Formula, Symmetry, Case, Functional, Remark, Result
InGaZnO4, P2/m, "Al on Ga's site next to interstitial F, Ga and Zn ordered in rows, charge +2, spin 3/2, about C1 symmetry, nucleus: In with 6 O at 2.13 to 2.27 Å, 3.31 Å from the atom with the most spin", PBEsol on HSE06 geometries, -, Voronoi atomic spin population ρ 0.000 electrons
"Si(100)-2×1:H, with a single H on every dimer atom", -, "reaction TiI4 → TiI3* + I* (opening one of the surface's Si-Si bonds), 1.18 nm² surface unit cell, gas-phase pressure of 10 Pa", transition-state theory on optB88-vdW//r2SCAN+rVV10, r2SCAN+rVV10 missed its lab check on sticking probabilities; with estimated vibrations, base-10 logarithm of the unimolecular rate constant from the adsorbed state in s⁻¹ at 250 °C -1.8
"hydrogenated amorphous silicon carbonitride (a-SiCN:H, 39 at.% H, Si36N22C28H54 cell)", -, "reaction Si-C + CH3OH → Si-OCH3 + H-C of one molecule with one Si-C bond, attack on Si bonded to 1 N and 3 C, cleaving one 1.96 Å bond to C that carries 1 H and 3 Si, at 102°, 111° and 121° to that bond, site chosen for low TS energy", transition-state theory on r2SCAN+rVV10, not checked against measurements; the glass is a bond-switching model; may be several orders of magnitude too high; no tunnelling or back reaction, "log10 of the rate constant in s⁻¹ from the pre-reaction complex at 25 °C -3.9; decadic logarithm of the rate in s⁻¹, normalised per bond, with the dissolved molecules in equilibrium with 1 bar of gas at 25 °C -8.6"
gas-phase dissociative electron attachment e⁻ + Zr(MeCp)2Me(OMe) → Zr(MeCp)2(OMe) + CH3⁻, -, -, PBE0-D3(BJ)//ωB97X-D3(BJ), not checked against measurements, thermochemical threshold at 0 K 2.48 eV
GaAs (gallium monoarsenide), F-43m, "stretched along [211], otherwise unconstrained", r²SCAN, this method missed its lab check, ideal strength in tension (first peak of the true stress vs. strain curve) 13.4 GPa; ratio of theoretical strength to Young's modulus (σth/E) 0.111
"SiO2 (amorphous, 4.1 surface OH per nm²)", -, "O atom (in a molecule with no bond to the surface; bonded to H and O; donating an H bond to O; one of 2 alike) of intact adsorbed H2O2, 0.69 nm⁻² coverage", r2SCAN ΔSCF on r2SCAN+rVV10 geometries, "not checked against measurements; one small patch, and a learned potential made the glass; the surface is metastable, as it has a lower form", initial-state part of the O 1s shift (relative to O bonded to H and O in gaseous H2O2) 0.45 eV
gaseous 1-ethylcyclopentadiene (EtCpH), -, "C atom (bonded to 2 H and 2 C; C-C 1.49 to 1.52 Å), free molecule", r2SCAN ΔSCF on r2SCAN+rVV10 geometries, -, "C 1s binding energy (referenced to the vacuum level, calibrated to one measured line) 290.68 eV; shift in C 1s core ionisation energy relative to carbon attached to 4 H in CH4 gas -0.16 eV; initial-state component of the C 1s binding energy shift with respect to C coordinated by 4 H atoms in gaseous CH4 0.71 eV; screening term in ΔEB(C 1s) relative to C bound to 4 H in CH4(g) -0.87 eV"
Al/Ir-terminated IrAl(110) with one Al atom 2.2 Å below the surface replaced by Cl, -, -, rev-vdW-DF2, -, Δz of Cl from the topmost clean-surface atoms (positive outward) -1.75 Å; Cl offset from the lattice site 0.62 Å; distance from the chlorine atom to its nearest iridium neighbor 2.29 Å; Bader net atomic charge Q(Cl) -0.36 e; maximal displacement magnitude among host atoms 0.40 Å
HfO2 (hafnium dioxide), Pca21, "H_{i}-H_{i} pair, charge 0, C1 symmetry, local vibrational mode: the 3rd highest of 4, mainly a rattling of the whole H2 molecule", r²SCAN, -, fraction of the mode's kinetic energy on one of the two H atoms of the defect 0.50; modal KE fraction on the other defect H 0.41
gas-phase reaction Ta((CH3)3CN)(N(CH3)2)3 + N2H4 → Ta((CH3)3CNH)(N(CH3)2)3(NH2NH), -, -, ωB97X-D3(BJ), -, Hirshfeld charge of the tantalum atom in the product 0.69 e
"surface reaction SiHI_ads → SiI_ads + H_ads on CoSi(100), Co/Si termination", -, -, rev-vdW-DF2, -, d(Si–H) at the transition state for the bond being cleaved 2.04 Å; magnitude of the TS imaginary frequency with the slab atoms held fixed 191 cm⁻¹; q_Bader(ads) at the TS -0.03 e; zero-point vibrational energy correction to the forward reaction barrier -0.02 eV
NH3 adsorbed on the bare (111) facet of Pd, -, "adsorbed without dissociation, 0.95/nm²", vdW-DF2, -, "min. d(N–Pd), adsorbate N to surface Pd 2.24 Å"
interface-adjacent O vacancy for o-Hf0.5Zr0.5O2(100) on a-SiO2, -, "5.9 Å into the orthorhombic Hf0.5Zr0.5O2 from interface 1, total charge +1, reaction: H in the O vacancy → the vacancy + H on a nearby anion", HISS, one path at one site in one model; not checked against measurements, forward reaction barrier 3.01 eV; reverse activation energy 0.12 eV; reaction energy 2.89 eV
"bare cubic TaN(100), distorted", -, "surface Ta atom (bonded to 5 N, and to Cl of the adsorbate; level with the adsorbate-free surface's top heavy atom) beside reacted Cl2 (split into 2 × Cl (on Ta)), coverage 0.65 per nm²", r2SCAN ΔSCF on r2SCAN+rVV10 geometries, "its lab check passed, but had no case like this; the thin slab distorts; the surface is metastable, as it has a lower form; the slab is probably too thin, so it may be 0.4 eV off; other products may be lower", "ΔBE(Ta 4f7/2) vs. the substrate peak 0.30 eV; initial-state term of ΔEB(Ta 4f7/2) relative to the substrate line 0.09 eV; Ta 4f7/2 XPS shift due to final-state effects, measured from the substrate's own peak 0.21 eV"
single Rh adatom at a triangular-microfacet step edge (B step) on the (0001) face of Ru, -, -, transition-state theory on RPBE with PBEsol's prefactor, the same calculation in r2SCAN+rVV10 missed its lab check on barriers, "intralayer hop rate per path on the terrace, 25 °C 140000 s⁻¹; intralayer hop rate per path on the terrace, 100 °C 4.3e+06 s⁻¹; intralayer hop rate per path on the terrace, 250 °C 2.1e+08 s⁻¹; intralayer hop rate per path on the terrace, 400 °C 1.9e+09 s⁻¹"
an N dangling bond (backed by two Ga and one Al) near the interface of Al2O3 on Al0.25Ga0.75N(0001), -, "1.1 Å into the Al0.25Ga0.75N from interface 2, the N face, (000-1), of Al0.25Ga0.75N against Al2O3, total charge 0, reaction: N• + H2 → N-H + H", r2SCAN+rVV10, one path at one site in one model; a doubtful saddle; no saddle lies above both ends; not checked against measurements, "transition-state energy, ETS, with the bare neutral dangling bond and H2 in the gas phase as the energy zero 0.67 eV"
AsHBr + H channel of gas-phase AsH2Br dissociation, -, -, CCSD(T)//ωB97X-D3(BJ), not checked against measurements, bond dissociation energy at 0 K 2.94 eV
C2H4* on mixed Ru/Si-terminated RuSi(110) (CsCl structure), -, -, r2SCAN+rVV10//rev-vdW-DF2, the same calculation in rev-vdW-DF2 missed its lab check, ΔE_ads (negative for stable adsorption) -1.08 eV; formation energy referenced to gas-phase CH4 and H2 1.53 eV
the gas-phase dissociative ionization e⁻ + SFBr → SBr + F⁺ + 2 e⁻, -, -, B2GP-PLYP-D3(BJ)//ωB97X-D3(BJ), not checked against measurements, thermochemical threshold at 0 K 20.70 eV
AlN(0001) with 0.75 ML NH2 + 0.25 ML NH3 on the surface Al atoms, -, "Hf(NO3)4 adsorbed, in-plane cell area 1.00 nm²", r2SCAN+rVV10, not checked against measurements; the adsorbed molecule has a nearly broken bond; the polar slab has an unscreened field, non-dissociative adsorption energy (negative if bound) -0.92 eV
normal Si–Si bond in the vicinity of the Si(001)-SiO2 interface (model no. 3), -, "1.5 Å into the Si from interface 1, at a site bonded to 1 O + 3 Si", HSE06, one site in one model, net spin moment of the cell at charge +2 0.00 μB; closest Si–Si distance across the vacancy at charge +2 3.06 Å
Hf adatom on the Al-terminated D0_22-Al3Hf(101) surface, -, "unreconstructed, termination with the lowest surface energy", RPBE, the same calculation in r2SCAN missed its lab check on pure metals' adatoms; its lowest form is Hf on Al's site plus Al adatom, "hopping barrier along [010] 0.82 eV; diffusion activation energy parallel to [010], including the defect formation energy, for the stoichiometric crystal at 300 °C 2.16 eV; migration energy barrier Em along [010] with respect to the path's lowest metastable configuration 0.33 eV"
NH3-mediated In–O bond scission in the In2O3 model cluster In(OH)2(H2O)-OIn(OH)2(H2O) in water, -, "explicit solvation by 3 further H2O, 1 mol dm⁻³ etchant, mechanism in which the metal first coordinates the new ligand", r2SCAN-D4/SMD//B3LYP-D4, "this method missed its lab check; the metal has fewer neighbors than in many solids, so may react far more easily than its film; the metal may hold too few waters; ωB97M-V's barriers on metals are below measured ones; forms with a further bridge, which can be much lower, were left out", "largest free energy barrier at 25 °C measured from the reactants or any preceding minimum 40.2 kJ mol⁻¹; log10 k (Eyring, per bond, k in s⁻¹, 25 °C, 1 M etchant) 5.8"
"SrTiO3 (perovskite, 8 f.u. cell, 1 Ca in place of Sr)", -, "fully relaxed, space group P1", r2SCAN+rVV10, not checked against measurements, O contribution to the valence band maximum 0.98; normalized projection of the CBM onto Ti atoms 0.93
amorphous In-Ga oxide (In:Ga = 3:1), -, "O atom (bonded to 2 In and 1 Ga at 1.78 to 2.18 Å), defect-free, quenched sample 2", r2SCAN with semicore states, such values missed their lab check; a learned potential made the glass, nuclear quadrupole coupling constant C_Q of ¹⁷O 4.64 MHz
a-Si3N4 with 4.3 NH2/nm² and 4.3 NH/nm², -, "reaction N-H* + Ru(chd)(CO)3 → N-Ru(CO)3(chd·H)* (Ru(chd)(CO)3 = tricarbonyl(1,3-cyclohexadiene)ruthenium), in-plane cell area 1.16 nm²", optB88-vdW//r2SCAN+rVV10, r2SCAN+rVV10 missed its lab check on barriers; a lower path may exist; its edge-sharing tetrahedra may be unusually reactive; one patch of a glass that a learned potential made; the slab has a lower form, activation barrier relative to the adsorbed state 2.29 eV; ETS relative to the separated reactants 1.37 eV
hafnium–tantalum neutral-atom pair in isolation, -, "lowest electronic state found, unrestricted calculation", scalar-relativistic Hartree-Fock, unlike r2SCAN's, number of spin-up minus spin-down electrons with the atoms 0.45 Å apart 3; number of spin-up minus spin-down electrons with the atoms 1.5 Å apart 3; number of spin-up minus spin-down electrons with the atoms 1.6 Å apart 3; number of spin-up minus spin-down electrons with the atoms 1.8 Å apart 3
reaction 7/3 AlH3(N(CH3)3)(g) + 1/3 [CuI]3(g) → CuAl2(s) + 1/3 AlI3(g) + 7/3 N(CH3)3(g) + 7/2 H2(g), -, -, RPBE//rev-vdW-DF2, "this method missed its lab check, putting depositions too far uphill", reaction energy (electronic) -1.48 eV; reaction free energy at 200 °C with each gas at 1 bar -3.54 eV; reaction free energy at 300 °C with each gas at 1 bar -3.94 eV; reaction free energy at 400 °C with each gas at 1 bar -4.34 eV
pristine wurtzite ZnO(10-10), -, "C atom (in C2H6N; bonded to 3 H and N; C-N 1.42 Å) of the adsorbed product of the step Hf(NMe2)4 → Hf(NMe2)3* + NMe2*, 0.75 nm⁻² coverage", PBEsol ΔSCF on r2SCAN+rVV10 geometries, "its lab check passed, but had no case like this; the product may have lower forms", carbon 1s ionisation energy referred to the adsorbate-free surface's vacuum level after calibration against a single measured line 290.32 eV
HfN (hafnium(III) nitride), Fm-3m, diffusion of interstitial Ni, r²SCAN, -, Bader atomic charge of nickel in the transition-state configuration -0.07 e; Ni magnetic moment at the saddle point 0.0 μB; relaxation volume at the saddle point 17.1 Å3; minimum Ni-N distance at the transition state 1.84 Å; minimum Ni-Hf distance at the transition state 2.15 Å
gas-phase reaction HfCp2(OiPr)2 → HfCp2H(OiPr) + Me2CO, -, -, r2SCAN-D4//PBE0-D3(BJ), not checked against measurements, one-step activation enthalpy at 298 K 202.6 kJ mol⁻¹
wurtzite gallium mononitride, -, "V_{N}-Ca_{Ga} pair, total spin moment of 1 μB in the +1 charge state and 0 μB in the 0 charge state", HISS, this method missed its lab check, E(0/+) - E_VBM 1.37 eV; E_CBM - E(0/+) 2.69 eV